First-principles data

| Crystal | System | Theory | Remark | Result |
|---|---|---|---|---|
| silylated SiO2 (α-cristobalite, (101) face) with 2.4 –OSi(CH₃)₃ and 2.4 residual OH per nm² | O atom (in O3; bonded to 2 O) of reacted O3 (turned into CH3O3 (with CH3 from the slab, on Si)), areal coverage of 0.61 per square nanometer | HSE06 ΔSCF on r²SCAN+rVV10 geometries | its lab check passed, but had no case like this; one of several forms of this termination; other products may be lower; less sure, as electrons probably drifted into a level that the hole pulls down | O 1s core-level binding energy (CLBE, from the surface's pre-adsorption vacuum level, aligned to one measured peak) 539.99 eV; XPS chemical shift of O 1s from the substrate component 2.76 eV |
| hydroxylated m-HfO2(-111) with terminal and bridging OH coverages of 2.3 and 2.3 nm⁻² | surface O atom (bonded to Hf, and to Hf of the adsorbate; 0.3 Å above the adsorbate-free surface's top heavy atom; one of 2 alike) beside the adsorbed product of the step O-H* + (O)2Hf(NMe2)2* → (O)3Hf(NMe2)* + HNMe2 (earlier: Hf(NMe2)4 binds at O-H and loses NMe2 as HNMe2, then the grafted group loses NMe2 as HNMe2 to another O-H), areal coverage of 0.76 per square nanometer | r²SCAN ΔSCF on r²SCAN+rVV10 geometries | its lab check passed, but had no case like this; the product may have lower forms | O 1s core-level binding energy (CLBE, from the surface's pre-adsorption vacuum level, aligned to one measured peak) 534.34 eV; XPS chemical shift of O 1s from the substrate component -0.87 eV; O 1s CLS in the initial-state approximation, relative to the substrate peak -1.01 eV; final-state term of ΔEB(O 1s) relative to the substrate peak 0.14 eV |
| a-InGaZnO4 functionalized with OH at 6.9 groups/nm² | surface O atom (bonded to H and Ga, and to W of the adsorbate; donating an H bond to O; 1.4 Å below the adsorbate-free surface's top heavy atom) beside the adsorbed product of the step O-H* + WF6 → O-WF5* + HF, areal coverage of 0.86 per square nanometer | HSE06 ΔSCF on r²SCAN+rVV10 geometries | its lab check passed, but had no case like this; one small patch, and a learned potential made the glass; the surface is metastable, as it has a lower form; the product may have lower forms | O 1s core-level binding energy (CLBE, from the surface's pre-adsorption vacuum level, aligned to one measured peak) 537.24 eV; XPS chemical shift of O 1s from the substrate component 2.71 eV |
| Ru(0001) slab with an ordered (2×2) overlayer of O adatoms in threefold hcp positions (¼ monolayer) | O atom (bonded to Mo) of intact adsorbed MoO2Cl2, areal coverage of 0.99 per square nanometer | RPBE ΔSCF on r²SCAN+rVV10 geometries | its lab check passed, but had no case like this; at best metastable, as a reacted form is lower | Fermi-referenced O 1s XPS binding energy calibrated to a single measured peak 529.81 eV |
| clean α-Al2O3(0001) surface | surface O atom (bonded to 3 Al; 0.1 Å below the surface's top heavy atom; one of 21 alike) | PBEsol ΔSCF on r²SCAN+rVV10 geometries | - | O 1s core-electron binding energy (CEBE) relative to vacuum after calibration to a single measured line 535.60 eV; XPS chemical shift of O 1s from the substrate component 0.14 eV |
| clean NiSi(010) surface (indexed in Pnma with b as the shortest axis) | O atom (in O3Ru; bonded to Ru, and to Si of the surface) of reacted RuO4 (split into O3Ru (on Ni and Si) and O (on Si)), areal coverage of 0.89 per square nanometer | PBEsol ΔSCF on r²SCAN+rVV10 geometries | its lab check passed, but had no case like this; the thin slab distorts; the surface is metastable, as it has a lower form; other products may be lower | Fermi-referenced O 1s XPS binding energy calibrated to a single measured peak 529.36 eV |
| clean wz-ZnO(10-10) surface | surface O atom (bonded to 2 Zn, and to Hf of the adsorbate; 0.6 Å above the adsorbate-free surface's top heavy atom) beside the adsorbed product of the step Hf(NEtMe)4 → Hf(NEtMe)3* + NEtMe*, areal coverage of 0.75 per square nanometer | HSE06 ΔSCF on r²SCAN+rVV10 geometries | its lab check passed, but had no case like this; the product may have lower forms | O 1s core-level binding energy (CLBE, from the surface's pre-adsorption vacuum level, aligned to one measured peak) 535.42 eV; XPS chemical shift of O 1s from the substrate component 0.05 eV |
| amorphous Al2O3 on monolayer MoS2 | mean line of the regular O atoms inside the amorphous Al2O3 in a stack | HSE06 ΔSCF on HSE06+D3(BJ) geometries | one small model of the interface | core-level O 1s binding energy (from the valence band maximum of monolayer MoS2, calibrated to one measured line) 529.27 eV |